Calculated properties

Q: What does rev-vdW-DF2 give for H2(a) → 2 H(a) on MoSi2(112) (tetragonal, Si termination)?
A: The H–H separation in the transition state of the bond undergoing scission is 0.95 angstrom, the TS imaginary mode frequency with a frozen slab (absolute value) is 871 cm^-1, the Bader charge on the adsorbate in the transition state (net) is -0.29 e and the ΔE_ZPE‡ for the forward reaction is -0.02 eV.